First-principles data

Crystal & Space group & Functional & Result \\
\hline
CaAl2TeO6 & C2/c & r²SCAN & formation energy from the elements -2.63 eV per atom \\
tetragonal Fe$_{5}$TaZr$_{4}$ & No. 123 & r²SCAN & plasma frequency 3.14 eV; root-mean-square Fermi velocity 3.58 ×10⁵ m/s; ρ·λ 19.1 ×10⁻¹⁶ Ω m²; smallest principal plasma frequency 2.65 eV; largest principal value of ω$_{p}$ 3.36 eV; electrical resistivity times electron mean free path (ρ·λ) for transport along the best axis 16.8 ×10⁻¹⁶ Ω m² \\